Calculated properties

MgCd5Se6 (space group R3), Te substituting for Se (site 2 of 4), 1 in 12 | r2SCAN | substitution energy 0.51 eV